Computed values

Pd9Au2Zn (space group P4/mmm), substitutional copper on the palladium site (site 1 of 4), 1 of 18 replaced by HSE06 → density of states within about 0.4 eV of the Fermi energy 0.662 states/eV per atom
MgHf2Zr (space group P4mm), (110) surface, 6.6 Å film by PBEsol → surface formation energy 1.69 J m-2
CrAl3 (space group P63/mmc) by LDA → density of states within about 0.2 eV of the Fermi energy 0.610 states/eV per atom, DOS spin polarization near E_F -7.77 %, largest on-site spin moment 1.889 μB, magnetocrystalline anisotropy K per atom (K > 0 for an easy axis) 0.001 meV atom⁻¹, MCA energy density (+ easy axis, − easy plane) 0.006 MJ/m³, orbital moment of the most magnetic element -0.003 μB
PuNiC2 (space group Amm2), (010) surface plane, thickness t = 6.8 Å by PBEsol → net magnetic moment μ 1.37 μB per atom